First-principles data

According to PBEsol, Ti4PbSiC2 [No. 187] has a lowest zone-center optical phonon frequency (negative if imaginary) of 62.58 cm-1.
According to SevenNet-0 (machine-learned potential), ordered MnRu2Si0.5Ge0.5 [No. 123] has a lowest zone-center optical phonon frequency (negative if imaginary) of 63.95 cm-1.
According to optB88-vdW, ordered GeS0.5Te0.5 [No. 160] (under biaxial strain of -0.75% in the (0001) plane) has a lowest zone-center optical phonon frequency (negative if imaginary) of 61.25 cm-1.
According to PET-MAD-S 1.6 (machine-learned potential), ZrPt6Cu [P4/mmm] has a lowest zone-center optical phonon frequency (negative if imaginary) of 73.22 cm-1.